Calculated properties

Q: What does r2SCAN give for Mg3MnFe2Pt6 (Cmmm, orthorhombic) (remark: not the ground state)?
A: The density is 13.02 g/cm³, the mean distance to the nearest neighbour is 2.680 Å, the lattice constant a is 4.110 Å, the lattice constant b is 12.31 Å, the lattice constant c is 7.105 Å and the mean distance from Fe to its 12 nearest neighbours is 2.740 Å.

Task: estimate the PBEsol result for perovskite KTaO3 (initial symmetry P4mm).
Answer: density 7.032 g/cm³, mean distance to the nearest neighbour 2.158 Å, lattice constant a 3.985 Å and shortest distance from Ta to another atom 1.993 Å
In experiments on it, the density is 7.012 g/cm³ (cubic perovskite) and a = 3.989 Å (single crystal).

Q: What does r2SCAN give for MgCdRh2Ge (Cm, monoclinic)?
A: The density is 8.003 g/cm³, the mean distance to the nearest neighbour is 2.556 Å, the mean distance from Mg to its 6 nearest neighbours is 2.835 Å and the mean distance from Cd to its 6 nearest neighbours is 2.833 Å.

Task: estimate the r2SCAN result for Zr8FeNi3 (P422, tetragonal).
Answer: density 7.248 g/cm³, mean distance to the nearest neighbour 2.702 Å, lattice constant a 6.391 Å, lattice constant c 5.394 Å, mean distance from Ni to its 10 nearest neighbours 2.735 Å and mean distance from Fe to its 10 nearest neighbours 2.703 Å

Task: estimate the r2SCAN result for KMgTeI (P3m1).
Answer: density 3.455 g/cm³, mean distance to the nearest neighbour 2.937 Å, lattice constant a 4.610 Å, lattice constant c 8.302 Å and mean distance from the K site to its 6 nearest neighbours 3.509 Å

Task: estimate the HSE06 result for Cu3VSSe3 (R3m).
Answer: density 4.803 g/cm³, mean distance to the nearest neighbour 2.274 Å, lattice constant a 7.853 Å, lattice constant c 9.916 Å and mean distance from the Cu site to its 4 nearest neighbours 2.387 Å

Task: estimate the PBEsol result for Au4Zr2Se3S3 (Cm, monoclinic).
Answer: density 7.419 g/cm³, mean distance to the nearest neighbour 2.410 Å, lattice constant b 3.837 Å, lattice constant c 8.335 Å, β of the conventional cell 103.9 ° and mean distance from the Au site to its 7 nearest neighbours 2.961 Å

Q: What does HSE06 give for P2Te2O7 (C2/m, monoclinic)?
A: The density is 3.903 g/cm³, the mean distance to the nearest neighbour is 1.812 Å, the lattice constant a is 8.002 Å, the lattice constant b is 7.487 Å, the lattice constant c is 6.641 Å and the β of the conventional cell is 113.4 °.